{"compound": "diamond cubic silicon", "system": "zinc–germanium complex (Zn(Si)–Ge(Si)), charge -1, spin 1/2, about Cs symmetry, nucleus: Si with 4 Si at 2.36 Å, 3.81 Å from the atom with the most spin, mean of 2 alike", "method": "PBEsol on HSE06 geometries", "remark": "sensitive to the k-mesh", "Voronoi spin population of the atom [electrons]": 0.031}